The reaction SiH2Cl* → SiH2* + Cl* (decomposition of an adsorbed fragment; the group's Cl moves to a surface Si atom that is three or more bonds from its site, and its Si atom bonds to a surface Si atom that is two bonds from its site) at the two atoms of one dimer (Si-SiH2Cl and Si-Cl) on otherwise clean Si(001)-2×1 in which one Ge atom sits in the nearest like top site that has no bond to the site (2.36 nm² cell) was studied in rev-vdW-DF2//r²SCAN+rVV10 (remark: not checked against measurements; a state with two lone dangling bonds may have a lower, spin-polarized form; the reference surface relaxed to a lower form), where its reaction energy equals -0.29 eV.